Calculated properties

Calculations on BaSrMg2Sn2 [P-3m1] with r²SCAN yield a calculated electronic band gap of 0.0 eV.